Computed values

Ga2Ca2O5 in Ima2, under biaxial strain of +2% in the (001) plane, other dimensions fixed; r2SCAN; mean distance to the nearest neighbour 2.002 Å; shortest distance from Ca to its first shell of neighbours 2.360 Å; longest distance from Ca to its first shell of neighbours 2.574 Å
PbBa2TeO6 in C2/m; HSE06 (remark: doubtful: two programs disagree under PBEsol); mean distance to the nearest neighbour 2.138 Å; mean distance from the Te site to its 6 nearest neighbours 1.933 Å
PSeSN3Cl2 in P-1, using the VSeSN3Cl2 cell parameters; r²SCAN+rVV10; mean distance to the nearest neighbour 1.753 Å; mean distance from the P site to its 2 nearest neighbours 1.630 Å
MnO2 (manganese dioxide) in Pnnm, under biaxial strain of +1.5% in the (001) plane, other dimensions fixed; PBEsol; mean distance to the nearest neighbour 1.877 Å; shortest distance from Mn to its first shell of neighbours 1.877 Å; longest distance from Mn to its first shell of neighbours 1.907 Å
CdHfO3 in R-3, on the lattice of ZnHfO3; r2SCAN; mean distance to the nearest neighbour 2.005 Å; mean distance from the Cd site to its 6 nearest neighbours 2.231 Å
CdGeO2 in Cm; r²SCAN+rVV10; mean distance to the nearest neighbour 1.951 Å; β of the conventional cell 90.01 °
Al4CoGd2Si2 in I4/mmm, strained +1.5% in shear between [110] and [001]; PBEsol; mean distance to the nearest neighbour 2.585 Å; shortest distance from Al to its first shell of neighbours 2.401 Å; longest distance from Al to its first shell of neighbours 3.078 Å
Al2ScInN4 in I-4m2, using the YScAl2N4 cell parameters; HSE06; mean distance to the nearest neighbour 2.034 Å; mean distance from the In site to its 6 nearest neighbours 2.273 Å
C10H8I2N2Ni in C2/c, using the C10H8I2N2Pt cell parameters; r²SCAN+rVV10; mean distance to the nearest neighbour 1.291 Å; mean distance from the Ni site to its 2 nearest neighbours 1.931 Å
Ir2ZnGe in Fm-3m; r2SCAN; mean distance to the nearest neighbour 2.619 Å; lattice constant a 6.049 Å; mean distance from the Zn site to its 8 nearest neighbours 2.619 Å
Zn4Hg2Cd2SeS7 in Pm, strained +3% in shear between [010] and [001]; r2SCAN; mean distance to the nearest neighbour 2.392 Å; shortest distance from Zn to its first shell of neighbours 2.313 Å; longest distance from Zn to its first shell of neighbours 2.491 Å
W2TaS6 in Cm, uniaxially strained by +1.6% along [010], zero transverse strain; r²SCAN+D3(BJ); mean distance to the nearest neighbour 2.414 Å; shortest distance from Ta to its first shell of neighbours 2.445 Å; longest distance from Ta to its first shell of neighbours 2.467 Å
ScNi4Zn in F-43m, +1.5% biaxial strain in the (001) plane, other dimensions held; r2SCAN; mean distance to the nearest neighbour 2.502 Å; shortest distance from Zn to its first shell of neighbours 2.775 Å; longest distance from Zn to its first shell of neighbours 2.924 Å
Cd4PbS5 in I4/mmm, using the PbCd4Se5 cell parameters; r2SCAN; mean distance to the nearest neighbour 2.766 Å; mean distance from the S site to its 6 nearest neighbours 2.899 Å
perovskite-type Mn4C, uniaxially strained by +3.6% along [001], zero transverse strain; PBEsol (remark: doubtful); mean distance to the nearest neighbour 2.028 Å; shortest distance from C to its first shell of neighbours 1.860 Å; longest distance from C to its first shell of neighbours 1.927 Å
Li2SnF6 in P-31m, on the lattice of Li2PbF6; PBEsol; mean distance to the nearest neighbour 2.016 Å; mean distance from the Sn site to its 6 nearest neighbours 2.003 Å